Computed values

crystal  symmetry  system  method  remark  result
bare InP(110)  -  Cl atom (in ClMoO2; bonded to Mo) of the adsorbed product of the step MoO2Cl2 → MoO2Cl* + Cl*, coverage 0.68 per nm²  r²SCAN ΔSCF on r²SCAN+rVV10 geometries  not checked against measurements; the product may have lower forms; less sure, as electrons probably drifted into a level that the hole pulls down  core-level Cl 2p3/2 binding-energy shift (relative to Cl bonded to Mo in gaseous MoO2Cl2) -2.21 eV; final-state (screening) part of the Cl 2p3/2 shift (relative to Cl bonded to Mo in gaseous MoO2Cl2) -2.12 eV
CpH adsorbed on Ni-terminated δ-Ni2Si(100) (axes b < a < c)  -  -  rev-vdW-DF2  this method missed its lab check on binding energies  harmonic free energy of adsorption at 10 Pa (200 °C) -0.77 eV; harmonic free energy of adsorption at 10 Pa (300 °C) -0.50 eV; harmonic free energy of adsorption at 10 Pa (400 °C) -0.22 eV
wurtzite GaN  P6_3mc, #186  Sb-on-N substitution, net spin 1 μB at charge +1 and 0 μB at charge 0  r²SCAN  such values missed their lab check  emission width at 0 K (electron capture at charge +1) 0.37 eV
C(C)CHCHCHCH ring adsorbed on Ir(211)  -  -  optB88-vdW//rev-vdW-DF2  the same calculation in rev-vdW-DF2 missed its lab check  formation energy (against CH4(g) and H2(g)) 5.19 eV
C14 Be2Re  -  -  RPBE  not checked against measurements  electron-phonon coupling constant λ 0.478; transport electron-phonon coupling constant λ_tr (along a) 0.474; transport electron-phonon coupling constant λ_tr (along c) 0.482; logarithmic average phonon energy ω_log 23.8 meV
gaseous VO(OMe)3  -  name: trimethoxooxovanadium  PBE0-D3(BJ)//ωB97X-D3(BJ)  not checked against measurements  vertical ionization energy 9.56 eV; adiabatic ionization energy 9.35 eV; vertical electron affinity 0.26 eV; adiabatic electron affinity 1.40 eV; anion vertical detachment energy 2.44 eV
otherwise hydrogen-terminated Si(001) 2x1 surface  -  reaction SiHCl3(g) → SiHCl2* + Cl* (dissociative adsorption; SiHCl2 goes to the Si atom and Cl to the Ga atom) at the two atoms of one dimer (bare Si and bare Ga), 2.36 nm² cell  transition-state theory on rev-vdW-DF2//r²SCAN+rVV10  r2SCAN+rVV10 missed its lab check on barriers  log10 of the rate of crossing the barrier in s⁻¹ (from the gas at 1 Torr, per free site, 400 °C) 0.7; log10 of the rate of crossing the barrier in s⁻¹ (from the gas at 1 Torr, per free site, 600 °C) 0.9; log10 of the rate of crossing the barrier in s⁻¹ (from the gas at 1 Torr, per free site, 800 °C) 1.1; log10 of the rate of crossing the barrier in s⁻¹ (from the gas at 1 Torr, per free site, 1000 °C) 1.2; log10 of the rate constant of crossing the barrier in s⁻¹ (from the adsorbed state, 400 °C) 9.1; log10 of the rate constant of crossing the barrier in s⁻¹ (from the adsorbed state, 600 °C) 9.8
amorphous In-Ga-Zn oxide (In:Ga:Zn = 1:1:4)  -  Ga atom (bonded to 4 O at 1.82 to 1.92 Å), defect-free, quenched sample 3  r²SCAN with semicore states  such values missed their lab check; a learned potential made the glass  quadrupole coupling C_Q of ⁷¹Ga -18.2 MHz
gaseous cyclo[CH(SiI3)CHCHCHCH]  -  10 Pa in 100 Pa of N2  unimolecular rate theory on ωB97M-V//PBE0-D3(BJ)  this method missed its lab check on main-group rates; faster routes may be missing  log10 of an upper bound on the total one-step unimolecular decomposition rate in s⁻¹ (100 °C) -19.8; log10 of an upper bound on the total one-step unimolecular decomposition rate in s⁻¹ (200 °C) -11.3; log10 of an upper bound on the total one-step unimolecular decomposition rate in s⁻¹ (300 °C) -5.8; log10 of an upper bound on the total one-step unimolecular decomposition rate in s⁻¹ (400 °C) -2.0; temperature at which an upper bound on the total one-step unimolecular decomposition rate reaches 0.01 s⁻¹ 400 °C
amorphous indium gallium zinc oxide with an atomic ratio of In:Ga:Zn = 3:1:1  -  In atom (neighbours O at 2.11, 2.12, 2.15 and 2.16 Å; nearest metal Zn at 3.28 Å; 2.1 Å from the defect) with the most spin in its sphere at an O vacancy holding one H (charge 0; as H on metal; the missing O was bonded to 3 In; nearest metals In at 2.0 Å, In at 2.1 Å, In at 2.1 Å, Ga at 3.5 Å and In at 3.8 Å)  LAK on r²SCAN geometries  not checked against measurements; a learned potential made the glass; it may ionize in a larger cell; the isotropic part lacks core polarization; this form is never the stable one in HSE06  isotropic ¹¹⁵In hyperfine coupling 4831 MHz; principal ¹¹⁵In hyperfine value (smallest in size) 4747 MHz; principal ¹¹⁵In hyperfine value (middle in size) 4756 MHz; principal ¹¹⁵In hyperfine value (largest in size) 4990 MHz
wurtzite AlN  -  Mg-on-Al substitution neighboring an Al-site vacancy, in its lowest form at each charge  DD-r²SCAN  the pair may not be bound; not checked against measurements  relaxation volume (charge -2, Fermi level at the valence band top) 9.6 Å³; relaxation volume (charge -2, Fermi level at the conduction band bottom) -4.4 Å³; slope of the formation energy with tensile biaxial strain in the (001) plane (charge -2, Fermi level at the valence band top) -477 meV/%; slope of the formation energy with tensile strain under uniaxial stress along [100] (charge -2, Fermi level at the valence band top, minimum over orientations) -193 meV/%; slope of the formation energy with tensile strain under uniaxial stress along [100] (charge -2, Fermi level at the valence band top, maximum over orientations) -158 meV/%
an NbOI2-type monolayer of NbOBr2  -  at +1% biaxial strain, uniform polarization reversal at fixed lattice  r²SCAN  not checked against measurements  switching barrier 54.51 meV per 8-atom cell
the gas-phase dissociative electron attachment e⁻ + CHBr → CBr⁻ + H  -  -  CCSD(T)//ωB97X-D3(BJ)  not checked against measurements; a ground state's spin is unsure; spin-contaminated  thermochemical threshold energy at 0 K 1.92 eV
gas-phase reaction Rh(MeCp)(chd) → Rh(MeCp) + chd  -  chd: 1,3-cyclohexadiene  PBE0-D3(BJ)  -  shortest Rh-C distance to the leaving ligand in the reactant 2.088 Å; longest Rh-C distance to the leaving ligand in the reactant 2.123 Å; total Wiberg-Mayer bond order to the leaving ligand 1.84; Bader charge on the leaving ligand in the reactant -0.22 e; electronic dissociation energy to unrelaxed fragments 522 kJ/mol
orthorhombic TiSi2  Fddd, #70  La-on-Si substitution  r²SCAN  not checked against measurements; may not be converged with the cell's size  solution energy (against bulk La and bulk Si) 3.15 eV
HF-induced splitting of Si(OH)F2-OSi(OH)3 (SiO2 model cluster) at its Si–O bond under aqueous conditions  -  3 further explicit waters, etchant at 1 mol/L, associative path  PBE0-D3(BJ)/SMD//B3LYP-D4  this method missed its lab check  Gibbs energy of the reactant complex relative to the separated reactants (25 °C) 0.2 kJ/mol; Gibbs energy of the first transition state relative to the separated reactants (Si-F forms, 25 °C) 30.8 kJ/mol; Gibbs energy of the first intermediate relative to the separated reactants (adduct, 25 °C) 5.8 kJ/mol; Gibbs energy of the second transition state relative to the separated reactants (H transfer, 25 °C) 28.8 kJ/mol; Gibbs energy of the second intermediate relative to the separated reactants (adduct, 25 °C) 28.2 kJ/mol; Gibbs energy of the product complex relative to the separated reactants (25 °C) 16.5 kJ/mol